formula  symmetry  case  method  result
CdMgSSe  No. 160  -  r²SCAN  lowest optical phonon at the zone centre (negative if imaginary) 30.88 cm⁻¹
Mo6B3C  No. 38  under biaxial strain of -1.5% in the (001) plane  SevenNet-0 (machine-learned potential)  volume 11.4 Å³/atom
Cs2SnH6  No. 164  -  OFR2  formation energy -0.10 eV/atom
wurtzite InAs  P63mc  -  BEEF-vdW  highest zone-centre vibration of the computed cell 205.0 cm⁻¹